First-principles data

1. AuP2O6 (space group C2/c): r²SCAN first-order pressure coefficient of the electronic gap -14.8 meV/GPa, calculated V(dE_g/dV) 0.33 eV, calculated logarithmic volume derivative of the minimum direct bandgap 0.22 eV, d(log moment)/d(log volume) 0.03, modulus of hydrostatic compression 22.3 GPa
2. Sn2(PO4)2(SO4) (space group Cc, monoclinic): r²SCAN first-order pressure coefficient of the electronic gap 160 meV/GPa, calculated V(dE_g/dV) -8.11 eV, calculated logarithmic volume derivative of the minimum direct bandgap -8.11 eV, modulus of hydrostatic compression 50.7 GPa
3. BaVMoO6 (space group C2): r2SCAN+U first-order pressure coefficient of the electronic gap -16.6 meV/GPa, calculated V(dE_g/dV) 1.39 eV, calculated logarithmic volume derivative of the minimum direct bandgap 1.31 eV, d(log moment)/d(log volume) 0.20, modulus of hydrostatic compression 83.5 GPa
4. KSbO2 (space group C2/c, monoclinic): r²SCAN first-order pressure coefficient of the electronic gap -88.6 meV/GPa, calculated V(dE_g/dV) 2.06 eV, calculated logarithmic volume derivative of the minimum direct bandgap 2.19 eV, modulus of hydrostatic compression 23.3 GPa
5. Ca3NF3 (space group Pm-3m, cubic): r²SCAN first-order pressure coefficient of the electronic gap 27.3 meV/GPa, calculated V(dE_g/dV) -2.24 eV, calculated logarithmic volume derivative of the minimum direct bandgap -2.24 eV, modulus of hydrostatic compression 81.8 GPa
6. C6H10O5 (space group C2, monoclinic): r2SCAN+rVV10 first-order pressure coefficient of the electronic gap -42.0 meV/GPa, calculated V(dE_g/dV) 0.60 eV, calculated logarithmic volume derivative of the minimum direct bandgap 0.60 eV, modulus of hydrostatic compression 14.3 GPa
7. MgTiNi2Sb2 (space group I-42d, tetragonal): r²SCAN first-order pressure coefficient of the electronic gap 1.3 meV/GPa, calculated V(dE_g/dV) -0.15 eV, calculated logarithmic volume derivative of the minimum direct bandgap -0.15 eV, modulus of hydrostatic compression 116 GPa
8. MnV5O12 (space group C2): r2SCAN+U first-order pressure coefficient of the electronic gap -30.2 meV/GPa, calculated V(dE_g/dV) 1.93 eV, calculated logarithmic volume derivative of the minimum direct bandgap 1.52 eV, d(log moment)/d(log volume) -0.12, modulus of hydrostatic compression 63.9 GPa
9. C28H32O4S2 (space group P-1, triclinic): r2SCAN+rVV10 first-order pressure coefficient of the electronic gap -73.9 meV/GPa, calculated V(dE_g/dV) 0.77 eV, calculated logarithmic volume derivative of the minimum direct bandgap 0.57 eV, modulus of hydrostatic compression 10.5 GPa
10. CaGeF6 (space group R-3, rhombohedral): r²SCAN first-order pressure coefficient of the electronic gap -4.1 meV/GPa, calculated V(dE_g/dV) 0.04 eV, calculated logarithmic volume derivative of the minimum direct bandgap -1.27 eV, modulus of hydrostatic compression 8.8 GPa
11. K3SbO4 (space group P2/c): r²SCAN first-order pressure coefficient of the electronic gap 93.9 meV/GPa, calculated V(dE_g/dV) -5.21 eV, calculated logarithmic volume derivative of the minimum direct bandgap -5.75 eV, modulus of hydrostatic compression 55.6 GPa
12. Na4CP2O7·2H2O (space group P-4, tetragonal): r2SCAN+rVV10 first-order pressure coefficient of the electronic gap -4.9 meV/GPa, calculated V(dE_g/dV) 0.21 eV, calculated logarithmic volume derivative of the minimum direct bandgap 0.25 eV, modulus of hydrostatic compression 41.6 GPa